First-principles data

r2SCAN predicts that BeMgSe2 (space group I-42d) has a calculated smallest direct gap of 3.263 eV.